Simulation summary

Formula, Symmetry, Functional, Magnetic moment per atom [μB per atom]
Sb2CrO2Se3, I4/mmm, r²SCAN, 0.38